DFT results

Crystal, Case, Theory, Remark, Initial-state energy referenced to the neutral site and a free hydrogen atom [eV]
"V_O near the interface of SiO2 on Si0.5Ge0.5(001), Si0.5Ge0.5 lattice-matched in plane to Si", "5.7 Å into the amorphous SiO2 from interface 1, total charge 0, reaction: Si-Si + a free H atom → Si• + H-Si, or a bridge of H", r²SCAN+rVV10, one path at one site in one model; the start is hardly a minimum; not checked against measurements, -0.16